Computed values

- a-Be0.9Mg0.1O gate dielectric on 4H-SiC: r²SCAN with hybrid band edges (remark: a learned potential made the glass; this method failed a lab check: barrier for electrons) electron barrier height 2.084 eV